DFT results

Crystal & System & Functional & Remark & Static k value perpendicular to the c-axis at fixed strain & c-axis static dielectric constant, strain-clamped \\
\hline
wurtzite AlN co-doped with Ca (16.7% of cation sites) and Hf (16.7% of cation sites) & (0001) film, in-plane biaxial strain -1%, a single quasi-random Al$_{32}$Ca$_8$Hf$_8$N$_{48}$ configuration & DFT-PBEsol & not checked against measurements & 10.19 & 12.78 \\
wurtzite GaN co-doped with Mg (8.33% of cation sites) and Si (8.33% of cation sites) & zero external stress, random alloy modelled by one Ga$_{40}$Mg$_4$Si$_4$N$_{48}$ SQS & DFT-PBEsol & not checked against measurements & 10.17 & 11.27 \\
wz-Al$_{0.75}$Sc$_{0.25}$N with a cation-site B concentration of 8.33% & (0001) film, in-plane biaxial strain +3%, a single quasi-random Al$_{32}$Sc$_{12}$B$_4$N$_{48}$ configuration & r2SCAN+rVV10 & not checked against measurements & 10.10 & 14.22 \\
wurtzite AlN co-doped with Mg (8.33% of cation sites) and Zr (8.33% of cation sites) & (0001) film, in-plane biaxial strain -3%, a single quasi-random Al$_{40}$Mg$_4$Zr$_4$N$_{48}$ configuration & DFT-r2SCAN & not checked against measurements & 8.32 & 10.35 \\
wurtzite AlN co-doped with Zn (16.7% of cation sites) and Ti (16.7% of cation sites) & (0001) film, in-plane biaxial strain 0%, a single quasi-random Al$_{32}$Zn$_8$Ti$_8$N$_{48}$ configuration & DFT-r2SCAN & not checked against measurements & 9.94 & 12.35 \\
wurtzite GaN co-doped with Ca (25% of cation sites) and Hf (25% of cation sites) & zero external stress, random alloy modelled by one Ga$_{24}$Ca$_{12}$Hf$_{12}$N$_{48}$ SQS & DFT (LDA) & not checked against measurements & 11.47 & 14.26 \\
wurtzite Al0.67Sc0.33N with Ca on 4.17% of the cation sites and Si on 4.17% of the cation sites & stress-free, one quasi-random Al28Sc16Si2Ca2N48 cell & DFT-HSE06 & - & 9.51 & 12.70 \\
wurtzite AlN co-doped with Be (25% of cation sites) and Ge (25% of cation sites) & zero external stress, random alloy modelled by one Al$_{24}$Be$_{12}$Ge$_{12}$N$_{48}$ SQS & DFT (LDA) & - & 9.36 & 10.57 \\